Calculated properties

| Formula | Symmetry | Functional | Result |
|---|---|---|---|
| trigonal Li₂TiN₂ | P3̄m1 | r2SCAN meta-GGA | formation energy -1.23 eV/atom |
| orthorhombic Ba₃GaN₃ | Cmcm | r2SCAN meta-GGA | shear modulus 20 GPa; Young's modulus 53 GPa |